First-principles data

orthorhombic Mg2AgSn2 [Cmmm, No. 65] was studied in DFT-r2SCAN, where its hyperbolic spectral bandwidth Δ(ħω) equals 0.00 eV and its mean imaginary part of the interband dielectric function from 800 to 2500 nm equals 68.
monoclinic Y4Rh2In5 [P2/m, No. 10] was studied in DFT-r2SCAN, where its hyperbolic spectral bandwidth Δ(ħω) equals 0.00 eV and its mean imaginary part of the interband dielectric function from 800 to 2500 nm equals 45.
Ta5Mo2 [C2/m] was studied in DFT-r2SCAN, where its hyperbolic spectral bandwidth Δ(ħω) equals 0.00 eV and its mean imaginary part of the interband dielectric function from 800 to 2500 nm equals 40.
orthorhombic BaPd2Al [Pmmn, No. 59] was studied in DFT-r2SCAN, where its hyperbolic spectral bandwidth Δ(ħω) equals 0.00 eV and its mean imaginary part of the interband dielectric function from 800 to 2500 nm equals 26.
CaRh4In3 [P4/mmm] was studied in DFT-r2SCAN, where its hyperbolic spectral bandwidth Δ(ħω) equals 0.00 eV and its mean imaginary part of the interband dielectric function from 800 to 2500 nm equals 27.
orthorhombic Y2Mg3Ag9 [C222, No. 21] was studied in DFT-r2SCAN, where its hyperbolic spectral bandwidth Δ(ħω) equals 0.00 eV and its mean imaginary part of the interband dielectric function from 800 to 2500 nm equals 43.
Within DFT-r2SCAN, monoclinic Ca3Pt2Ge4 [C2/m, No. 12] is found to have a hyperbolic spectral bandwidth Δ(ħω) of 0.00 eV and a mean imaginary part of the interband dielectric function from 800 to 2500 nm of 28.
tetragonal Mg3HfIn4 [I4/mmm, No. 139] was studied in DFT-r2SCAN, where its hyperbolic spectral bandwidth Δ(ħω) equals 0.00 eV and its mean imaginary part of the interband dielectric function from 800 to 2500 nm equals 55.
LaCu6Zn6 [Immm] was studied in DFT-r2SCAN, where its hyperbolic spectral bandwidth Δ(ħω) equals 0.00 eV and its mean imaginary part of the interband dielectric function from 800 to 2500 nm equals 58.
orthorhombic La2PdZn3 [Pmm2, No. 25] was studied in DFT-r2SCAN, where its hyperbolic spectral bandwidth Δ(ħω) equals 0.00 eV and its mean imaginary part of the interband dielectric function from 800 to 2500 nm equals 51.
Sr3ZnRhO6 [R-3c] was studied in DFT-r2SCAN, where its hyperbolic spectral bandwidth Δ(ħω) equals 0.33 eV and its mean imaginary part of the interband dielectric function from 800 to 2500 nm equals 0.62.
Within DFT-r2SCAN, orthorhombic YPtZn4 [Cmcm, No. 63] is found to have a hyperbolic spectral bandwidth Δ(ħω) of 0.00 eV and a mean imaginary part of the interband dielectric function from 800 to 2500 nm of 58.
orthorhombic Sc6Ni2Ag [Immm, No. 71] was studied in DFT-r2SCAN, where its hyperbolic spectral bandwidth Δ(ħω) equals 0.00 eV and its mean imaginary part of the interband dielectric function from 800 to 2500 nm equals 40.
Within DFT-r2SCAN, tetragonal Sr2MgPt3Si4 [P-4m2, No. 115] is found to have a hyperbolic spectral bandwidth Δ(ħω) of 0.00 eV and a mean imaginary part of the interband dielectric function from 800 to 2500 nm of 30.
Within DFT-r2SCAN, hexagonal DyCd2 [P6/mmm, No. 191] is found to have a hyperbolic spectral bandwidth Δ(ħω) of 0.00 eV and a mean imaginary part of the interband dielectric function from 800 to 2500 nm of 19.
Within DFT-r2SCAN, tetragonal YHfPd2 [P4/mmm, No. 123] is found to have a hyperbolic spectral bandwidth Δ(ħω) of 0.00 eV and a mean imaginary part of the interband dielectric function from 800 to 2500 nm of 23.
Within DFT-r2SCAN, orthorhombic CaPtSn [Pnma, No. 62] is found to have a hyperbolic spectral bandwidth Δ(ħω) of 0.00 eV and a mean imaginary part of the interband dielectric function from 800 to 2500 nm of 34.
tetragonal Mg2Cu5Zn [P4/mmm, No. 123] was studied in DFT-r2SCAN, where its hyperbolic spectral bandwidth Δ(ħω) equals 0.00 eV and its mean imaginary part of the interband dielectric function from 800 to 2500 nm equals 11.
orthorhombic V3GeN [Cmcm, No. 63] was studied in DFT-r2SCAN, where its hyperbolic spectral bandwidth Δ(ħω) equals 0.00 eV and its mean imaginary part of the interband dielectric function from 800 to 2500 nm equals 43.
Within DFT-r2SCAN, hexagonal Cu6ZnIn [P-6m2, No. 187] is found to have a hyperbolic spectral bandwidth Δ(ħω) of 0.00 eV and a mean imaginary part of the interband dielectric function from 800 to 2500 nm of 23.
Within DFT-r2SCAN, tetragonal CaNi2As2 [P4/nmm, No. 129] is found to have a hyperbolic spectral bandwidth Δ(ħω) of 0.00 eV and a mean imaginary part of the interband dielectric function from 800 to 2500 nm of 34.
NiIrSn2 [Pmma] was studied in DFT-r2SCAN, where its hyperbolic spectral bandwidth Δ(ħω) equals 0.00 eV and its mean imaginary part of the interband dielectric function from 800 to 2500 nm equals 32.
Within DFT-r2SCAN, SrAuIn5 [P4/mmm] is found to have a hyperbolic spectral bandwidth Δ(ħω) of 0.00 eV and a mean imaginary part of the interband dielectric function from 800 to 2500 nm of 50.
orthorhombic ScZn2 [Imma, No. 74] was studied in DFT-r2SCAN, where its hyperbolic spectral bandwidth Δ(ħω) equals 0.00 eV and its mean imaginary part of the interband dielectric function from 800 to 2500 nm equals 38.
orthorhombic MgNiRuGa [Pmmm, No. 47] was studied in DFT-r2SCAN, where its hyperbolic spectral bandwidth Δ(ħω) equals 0.00 eV and its mean imaginary part of the interband dielectric function from 800 to 2500 nm equals 24.
Within DFT-r2SCAN, rhombohedral LaPd4CuSn2 [R-3m, No. 166] is found to have a hyperbolic spectral bandwidth Δ(ħω) of 0.00 eV and a mean imaginary part of the interband dielectric function from 800 to 2500 nm of 32.
tetragonal SrPt2Al9 [I41/amd, No. 141] was studied in DFT-r2SCAN, where its hyperbolic spectral bandwidth Δ(ħω) equals 0.00 eV and its mean imaginary part of the interband dielectric function from 800 to 2500 nm equals 56.
Within DFT-r2SCAN, tetragonal TiVGe [I4/mmm, No. 139] is found to have a hyperbolic spectral bandwidth Δ(ħω) of 0.00 eV and a mean imaginary part of the interband dielectric function from 800 to 2500 nm of 37.
Within r²SCAN+rVV10, monoclinic TaS5 [P21/m, No. 11] is found to have a hyperbolic spectral bandwidth Δ(ħω) of 0.76 eV and a mean imaginary part of the interband dielectric function from 800 to 2500 nm of 1.5.
Within DFT-r2SCAN, tetragonal Ni7GaSb2As2 [I4/mmm, No. 139] is found to have a hyperbolic spectral bandwidth Δ(ħω) of 0.00 eV and a mean imaginary part of the interband dielectric function from 800 to 2500 nm of 51.
monoclinic Sr2AgIn6 [C2/m, No. 12] was studied in DFT-r2SCAN, where its hyperbolic spectral bandwidth Δ(ħω) equals 0.00 eV and its mean imaginary part of the interband dielectric function from 800 to 2500 nm equals 46.
Ca5Pt3 [P63/mcm] was studied in DFT-r2SCAN, where its hyperbolic spectral bandwidth Δ(ħω) equals 0.00 eV and its mean imaginary part of the interband dielectric function from 800 to 2500 nm equals 33.